First-principles data

At the DFT-LDA level, ZnMgO2 in R-3m shows a V/N of 9 Å^3/atom.

At the DFT (PBEsol) level, vacancy-ordered double perovskite cesium tellurium iodide (remark: without LO-TO splitting) shows an ω_max(Γ) of 162 cm-1.

At the DFT-LDA level, AgCu2Al in F-43m shows a ΔH_f of -0.1 eV atom⁻¹.

According to HSE06 hybrid DFT, 15R-silicon carbide in R3m ((0001) in-plane biaxial strain of -0.5%) has a calculated direct gap E_g,dir of 4.303 eV. In experiments on unstrained SiC (3C, F-43m), the smallest direct gap is 6.0 eV (298 K).

At the r2SCAN meta-GGA level, marcasite-type ruthenium diarsenide (+0.75% axial strain in the [010] direction) shows an orientationally averaged effective hole mass (harmonic average) of 0.292 mₑ, an energy difference ΔE with respect to the unstrained lattice of 1.057 meV atom⁻¹ and an axial stress under uniaxial loading (tensile positive) of 2.673 GPa.

According to DFT (PBE), HfZr3O8 in Pmm2 (+2% biaxial strain in the (010) plane) (remark: without LO-TO splitting) has an ω_max(Γ) of 683 cm-1.

At the MACE-MPA-0 (machine-learned potential) level, K3Br2I in I4/mmm (remark: without LO-TO splitting) shows an ω_max(Γ) of 120 cm-1.

According to DFT (PBEsol), IrNb3 in Pm-3n has a mean density of states in a window of roughly ±0.2 eV centred on E_F of 0.661 states/eV per atom.

According to DFT-LDA, Re3MoO12 in I4mm (at 6 GPa) has a calculated VBM–CBM gap of 0.0 eV.

At the rVV10 level, Ge5Sn7 in Pmm2 shows a mean density of states in a window of roughly ±0.4 eV centred on E_F of 0.117 states/eV per atom.

According to DFT (PBE), TaVN2 in P3m1 has a V/N of 12 Å^3/atom.

According to PET-OMat-S (machine-learned potential), hexagonal Y2O2S in P-3m1 (+1% biaxial strain in the (11-20) plane) has a V/N of 17 Å^3/atom.

According to MACE-MPA-0 (machine-learned potential), MoCo in Pm-3m (remark: not the ground state) has a ΔH_f of 0.3 eV atom⁻¹.

According to DFT (PBE), layered perovskite Ti3La2K2O10 ((110) in-plane biaxial strain of +0.8%) has an energy difference ΔE with respect to the unstrained lattice of 0.894 meV atom⁻¹ and an average in-plane normal stress (+ tensile, − compressive) of 1.561 GPa.

At the PBE0 level, In3Ga4As3Sb4 in R3m shows a calculated VBM–CBM gap of 0.0 eV.

At the PBE+D3(BJ) level, ReMoS2Te2 in P3m1 shows a ΔH_f of -0.3 eV atom⁻¹.

According to AM05, MoTaC2 in P4/mmm has a mean density of states in a window of roughly ±0.2 eV centred on E_F of 0.442 states/eV per atom, a Fermi-surface average of v_F of 7.130 10⁵ m/s, a Hill-averaged shear modulus G_H of 209.2 GPa, a polycrystalline Young's modulus (Hill) of 524.5 GPa, an elastic stiffness coefficient c11 of 626.0 GPa and an elastic stiffness coefficient c12 of 307.9 GPa.

At the DFT (PBE) level, HAuO2 in Pmn21 (under 10 GPa pressure) shows a V/N of 10 Å^3/atom.

According to PET-OMat-S (machine-learned potential), BST50 (BaSrTi2O6) in Fm-3m (-0.8% axial strain in the [001] direction) has a V/N of 13 Å^3/atom.

According to DFT-LDA, Co3NiSi4 in P21 (+4.5% biaxial strain in the (100) plane) (remark: doubtful: the average over energy may be far from the value at the Fermi level itself, and can even change the other way) has a mean density of states in a window of roughly ±0.4 eV centred on E_F of 0.402 states/eV per atom.

According to r2SCAN meta-GGA, Hf6CN3 in Pm ((100) in-plane biaxial strain of -1.5%) has a mean density of states in a window of roughly ±0.2 eV centred on E_F of 0.379 states/eV per atom and an average in-plane normal stress (+ tensile, − compressive) of -8.267 GPa.

According to MACE-MPA-0 (machine-learned potential), GaAuCa2O4 in P4/mmm has a ΔH_f of -1.8 eV atom⁻¹.

According to DFT (PBEsol), GeSi3C4 in Cm has a V/N of 11 Å^3/atom.

According to DFT (PBE), HfSSe in P3m1 (+1.5% axial strain in the [1-100] direction) has a calculated direct gap E_g,dir of 1.449 eV.